tetragonal Ba2LaNbO6 [I4/m] by vdW-DF (remark: doubtful: it includes the strain energy of another functional's geometry) => formation energy from the elements -3.31 eV per atom
Ti4Pt4Sn3Si [P-43m] by r²SCAN => formation energy from the elements -0.96 eV per atom
tetragonal Ca2N2Rh [I4/mmm] by LDA => formation energy from the elements -0.83 eV per atom
rhombohedral CdMg7O8 [R-3m] by r²SCAN => formation energy from the elements -2.79 eV per atom
monoclinic Ge2O3S [P2_1] by LDA => formation energy from the elements -1.46 eV per atom
cubic HfRh2Zn [Fm-3m] by MACE-MPA-0 (machine-learned potential) => formation energy from the elements -0.85 eV per atom
MgZnGe2O6 [C2/c] by GGA-PBEsol => formation energy from the elements -1.91 eV per atom
rhombohedral O6Sc3Y [R-3] by r²SCAN+D3(BJ) => formation energy from the elements -3.81 eV per atom
rhombohedral HgMn4STe4 [R3m] by r²SCAN (remark: not the ground state) => formation energy from the elements -0.54 eV per atom
orthorhombic Ge2PdPt [Pmn2_1] by rSCAN (remark: doubtful: it includes the strain energy of another functional's geometry) => formation energy from the elements -0.46 eV per atom
orthorhombic Al2GaP2Sb [Imm2] by GGA-PBEsol => formation energy from the elements -0.34 eV per atom
tetragonal CHf3N3Zr [P4/mmm] by r²SCAN+D3(BJ)-ATM+SOC => formation energy from the elements -1.76 eV per atom